Computed values

compound, symmetry, system, functional, remark, result
Al₂PdIr₂FeTi₂, P4̄m2, biaxially strained by -1% in the (001) plane, PBEsol+DMFT, -, largest lasting magnetic moment of any d shell in the paramagnetic regime 0.615 μ_B; largest instantaneous d-shell moment m_inst 1.768 μ_B; quasiparticle mass renormalisation 1.465
Sc4SbTe4, C2/m, -, PET-MAD-S 1.6 (machine-learned potential), -, lowest optical phonon frequency at Γ (imaginary shown as negative) 61.34 1/cm
Ti₂SiO, R3m, -, HSE12, -, lowest optical phonon frequency at Γ (imaginary shown as negative) 153.7 1/cm
ordered Mg₀.₅Zn₀.₅O, P4/mmm, -, DFT-LDA, -, mean atomic volume 9 Å3/atom
CuCoTa₁₀, C2/m, -, PBEsol+SOC, -, theoretical band gap 0.0 eV
Cu2GaBSe4, I-4, -, PET-OMAD-S (machine-learned potential), -, S-wave velocity of the polycrystalline material 2.495 km/s; θ_D from the mean sound velocity 311.5 K
Ti₃Pt₃Ge₂Pb, I4̄m2, -, PET-OMAD-S (machine-learned potential), -, elastic stiffness constant C44 70.97 GPa; VRH Poisson's ratio 0.327; longitudinal sound velocity v_l (polycrystalline) 4.530 km/s; S-wave velocity of the polycrystalline material 2.296 km/s; θ_D from the mean sound velocity 290.8 K
ScYCTe, P3̄m1, -, DFT (PBEsol), -, D_calc 5.800 g/cm^3; mean nearest-neighbour distance 2.569 Å; cell length a 3.662 Å; cell length c 13.48 Å; average distance from the Te site to its 6 nearest neighbors 3.005 Å
In₃P₂As, P3̄m1, -, DFT (PBEsol), -, phonon-limited in-plane resistivity ρ_ab at 300 K 29.37 μΩ·cm; phonon contribution to the c-axis resistivity at 300 K 28.48 μΩ·cm; electron-phonon coupling strength λ 0.878; electronic MFP λ_e (T = 300 K) 4.009 nm
ordered K₀.₇₅Rb₀.₂₅F, Cmmm, -, PET-MAD-S 1.6+D3(BJ) (machine-learned potential), -, mean atomic volume 19 Å3/atom
ordered Cd₀.₇₅Zn₀.₂₅S₀.₇₅Te₀.₂₅, P3m1, "(0001) biaxial strain, ε_∥ = +3%, ε_⊥ = 0", Stillinger-Weber (force field), without LO-TO splitting, top zone-centre optical mode 416 1/cm
RbKCl2, R-3m, -, DFT (PBEsol), without LO-TO splitting, top zone-centre optical mode 145 1/cm